{"formula": "aluminum nitride (AlN)", "sg": "P6_3mc", "case": "ordered alloy with In substituting for 1 of 8 Al atoms, B4 parent lattice, cell formula Al7InN8, cell symmetry P3m1, total charge 0, shear plane (10-10), shear direction [-12-10], all other stresses zero", "xc": "r²SCAN", "strain perpendicular to the slip plane at a shear strain of 1.4% [%]": 0.0, "strain perpendicular to the slip plane at a shear strain of 3.5% [%]": 0.1, "strain perpendicular to the slip plane at a shear strain of 7% [%]": 0.4, "strain perpendicular to the slip plane at a shear strain of 10.5% [%]": 0.9, "strain perpendicular to the slip plane at a shear strain of 14% [%]": 1.5, "strain perpendicular to the slip plane at a shear strain of 17.5% [%]": 2.1}
{"formula": "cobalt disilicide (CoSi2)", "sg": "Fm-3m", "case": "fluorite structure, (111)[-1-12] shear, other stress components relaxed", "xc": "r²SCAN", "remark": "past the peak, where the crystal may have given way; past the first instability in r2SCAN", "strain perpendicular to the slip plane at a shear strain of 42.9% [%]": -8.8}
{"formula": "gallium(III) arsenide (GaAs)", "sg": "F-43m", "case": "under (001)[110] shear, all other stress components relaxed", "xc": "r²SCAN", "strain perpendicular to the slip plane at a shear strain of 1.4% [%]": 0.0, "strain perpendicular to the slip plane at a shear strain of 3.5% [%]": 0.1, "strain perpendicular to the slip plane at a shear strain of 7% [%]": 0.5, "strain perpendicular to the slip plane at a shear strain of 10.5% [%]": 1.1, "strain perpendicular to the slip plane at a shear strain of 14% [%]": 1.8, "strain perpendicular to the slip plane at a shear strain of 17.5% [%]": 2.7}
{"formula": "ruthenium aluminide (RuAl)", "sg": "Pm-3m", "case": "shear plane (110), shear direction [001], isotropic tension held at 2 GPa, remaining stresses relaxed, with the hydrostatically expanded crystal as the stress and strain reference", "xc": "r²SCAN", "remark": "run without spin, though a magnetic state lies lower at the highest stress; past the first instability in r2SCAN", "strain perpendicular to the slip plane at a shear strain of 21% [%]": 4.9, "strain perpendicular to the slip plane at a shear strain of 22.7% [%]": 5.6, "strain perpendicular to the slip plane at a shear strain of 24.5% [%]": 6.2, "strain perpendicular to the slip plane at a shear strain of 28% [%]": 7.4}